DFT results

crystal & symmetry & system & theory & result \\
\hline
orthorhombic CdHgRu4P2 & Amm2 & periodic 1/1 multilayer & r²SCAN & average nearest-neighbor distance around Cd (CN = 13) 3.014 Å \\
tetragonal YInAl2 & P4/mmm & - & GGA-PBEsol & atomic volume 20.4 Å^3/atom \\